Computed values

We ran r²SCAN+rVV10 on an unsupported 8-cation-layer (110) slab cleaved from ferroelectric o-Hf0.5Zr0.5O2 (Pca21) (polar axis c, Hf and Zr in alternate planes, with 2 H2O taken up on each face per 37 Å² cell) (remark: not checked against measurements; sensitive to the arrangement of H) and found that its interlayer relaxation between cation layers 7 and 8 relative to the bulk (numbered from the surface with the higher vacuum level) is 0.3 %.
When an unsupported 8-cation-layer (001) slab cleaved from ferroelectric o-HfO2 (Pca21) (polar axis c, 1×2 cell, with 1 × (O²⁻ added on the positive face and O²⁻ taken off on the negative face) per 52 Å² cell) is calculated with r²SCAN+rVV10 (remark: not checked against measurements), the cation interlayer relaxation Δd_7,8 vs. bulk (counted from the P+ surface) is -1.5 %.
We ran r²SCAN+rVV10 on a free-standing (011) film of 8 cation layers cut from polar orthorhombic (Pca21) ZrO2 (polar axis c, with 1 × (OH⁻ added on the positive face and H⁺ added on the negative face) per 38 Å² cell) (remark: not checked against measurements) and found that its cation interlayer relaxation Δd_7,8 vs. bulk (counted from the P+ surface) is -9.7 %.
When a substrate-free film of 16 cation layers cut parallel to (11-20) from a wurtzite-type GaN crystal (P63mc) (bare) is calculated with r²SCAN+rVV10 (remark: this method missed its lab check), the Δd_7,8/d_bulk (cation layers counted from the surface, average of both surfaces) is -0.1 % and the Δd_8,9/d_bulk (cation layers counted from the surface, average of both surfaces) is -0.1 %.
We ran r²SCAN+rVV10 on the 18-cation-layer unsupported (110) slab of anatase TiO2 (space group I41/amd) (bare) (remark: this method missed its lab check) and found that its Δd_7,8/d_bulk (cation layers counted from the surface, average of both surfaces) is -3.7 %, its Δd_8,9/d_bulk (cation layers counted from the surface, average of both surfaces) is 3.1 % and its Δd_9,10/d_bulk (cation layers counted from the surface, average of both surfaces) is -2.9 %.